orthorhombic ordered Mg$_{0.2}$Hg$_{0.6}$Zn$_{0.2}$Te (Imm2), (100) plane strained biaxially by +1.5%, remaining dimensions unchanged | PET-OMAD-S (machine-learned potential) | strain energy: 4.140 meV/atom | mean in-plane stress σ$_{∥}$ (positive = tensile): 1.292 GPa
rhombohedral ZnGaInO$_{4}$ (R3m), (0001) in-plane biaxial strain of +2.4% | PET-OMat-S (machine-learned potential) | strain energy: 9.783 meV/atom | mean in-plane stress σ$_{∥}$ (positive = tensile): 5.107 GPa
trigonal ordered In$_{0.75}$Ga$_{0.25}$Se (P3m1), +2% [11$\bar{2}$0] uniaxial strain | PBE+D3(BJ) | strain energy: 1.821 meV/atom | uniaxial stress (+ tensile, − compressive): 1.136 GPa
monoclinic LuSbAs (C2), -3% [010] uniaxial strain | PET-OMat-S (machine-learned potential) | strain energy: 11.07 meV/atom | uniaxial stress (+ tensile, − compressive): -5.185 GPa